First-principles data

| compound | space group | system | theory | formation energy [eV per atom] | measured |
|---|---|---|---|---|---|
| In3GaAl8Sb12 | No. 1 | - | HSEsol | -0.24 | - |
| AgHf4N3 | No. 166 | - | DFT-r2SCAN | -1.42 | - |
| In32O47Se | C2 | - | r2SCANh | -1.78 | - |
| Cr (elemental chromium) | No. 229 | spin-unpolarized | DFT-r2SCAN | 0.26 | - |
| La8ReZn7C8 | No. 8 | - | DFT-r2SCAN | -0.24 | - |
| Bi3RuO7 | No. 20 | - | r2SCAN+rVV10 | -1.29 | - |
| Zr2ON2 | No. 12 | - | r2SCAN+rVV10 | -2.42 | - |
| α-lead(II) orthovanadate | - | - | DFT-r2SCAN | -2.08 | Pb3V2O8 (P21/c): formation enthalpy -2374 kJ/mol, or -1.893 eV/atom (298 K) |
| NiIn3 | No. 136 | - | r2SCAN+rVV10 | -0.10 | - |
| delta′-LiAl3 | Pm-3m | - | DFT-r2SCAN | -0.08 | - |
| Rh6CuIn3Ga2 | No. 65 | - | DFT-r2SCAN | -0.51 | - |
| CaI2 (calcium diiodide) | No. 164 | - | HSE06+D3 | -1.82 | formation enthalpy -533.5 kJ/mol (single crystal, 298 K) |
| Ta6Nb3Te2S3 | No. 11 | - | DFT-r2SCAN | -0.62 | - |
| VAl | Cmmm | - | DFT-r2SCAN | -0.31 | - |
| Ca2Ga3Si | No. 25 | - | DFT-r2SCAN | -0.58 | - |
| Ca3La3Pt4 | No. 148 | - | r2SCAN+rVV10 | -0.96 | - |
| wurtzstannite copper cadmium germanium sulfide | - | - | DFT-r2SCAN | -0.52 | - |
| BiZn16Al15O16N16 | No. 8 | - | r2SCANh | -1.62 | - |
| Ni3B (trinickel boride) | No. 62 | - | DFT-PBEsol | -0.30 | formation enthalpy -88.9 kJ/mol (orthorhombic, 298 K) |
| BeSiAsP | No. 9 | - | DFT-r2SCAN | -0.38 | - |
| La5AgS8 | No. 82 | - | r2SCANh | -2.30 | - |
| Ba2AlTe4 | No. 11 | - | r2SCAN+rVV10 | -1.43 | - |
| MAX-phase Ta2GaC | - | - | DFT-r2SCAN | -0.58 | - |
| LuBi7V24O72 | No. 5 | - | DFT-r2SCAN | -2.33 | - |
| Ba2F5 | No. 72 | - | r2SCAN+rVV10 | -3.63 | - |
| Ba2MgSi2O7 | C2/c | - | DFT-r2SCAN | -3.22 | - |
| AgHg2InSe4 | No. 8 | - | DFT-r2SCAN | -0.38 | - |
| BaCdO2 | No. 62 | - | DFT-r2SCAN | -2.06 | - |
| ErIrGa | No. 62 | - | DFT-r2SCAN | -0.99 | - |
| M'-type gadolinium orthotantalate | - | - | r2SCAN+rVV10 | -3.57 | - |
| Ni2CuSn | No. 225 | - | DFT-r2SCAN | -0.10 | - |
| Zr2Nb2C3 | C2/m | - | DFT-r2SCAN | -0.84 | - |